Simulation summary

[PET-OMAD-S+D3(BJ) (machine-learned potential)] MoS₂Se₂W (P6̄m2, no. 187), +1.5% biaxial strain in the (0001) plane (remark: without LO-TO splitting): highest optical phonon frequency at Γ = 442 cm^-1